[transition-state theory on rev-vdW-DF2//r2SCAN+rVV10] H-covered Si(111), reaction Ga(CH3)3(g) + H* → Ga(CH3)2* + CH4(g) (exchange with a surface group; the two bonds swap partners) at a surface Si atom, 1.15 nm² cell (remark: not checked against measurements): log10 of the rate coefficient in s⁻¹ for crossing the barrier out of the adsorbed state at 800 °C = 6.4, log10 of the rate coefficient in s⁻¹ for crossing the barrier out of the adsorbed state at 1000 °C = 7.3
[r2SCAN (VASP)] hexagonal CdSe (cadmium(II) selenide) (space group P6₃mc), S substituting for Se at the I2 intrinsic stacking fault on (0001), charge state 0 (remark: not checked against measurements; no larger than its uncertainty): change in the fault energy per 1% of sites (of the Se sites, estimated for a dilute random solution) = 0.1 mJ/m²